DFT results

low-density amorphous InGaZnO4 (5.24 g/cm³), In atom (neighbours O at 2.14, 2.18, 2.22, 2.23, 2.27 and 2.51 Å; nearest metal Ga at 2.97 Å; 5.29 Å from the defect) at an O vacancy (charge +1; the missing O was bonded to 1 Ga and 2 Zn; nearest metals Ga at 1.8 Å, Zn at 2.0 Å, Zn at 2.2 Å, Zn at 3.0 Å and Ga at 3.6 Å); HSE06 on r2SCAN geometries (remark: a learned potential made the glass; this form is never the stable one in HSE06); net s spin on the atom (in its PAW sphere) 0.002 electrons; net p spin on the atom (in its PAW sphere) 0.000 electrons; net d spin on the atom (in its PAW sphere) 0.000 electrons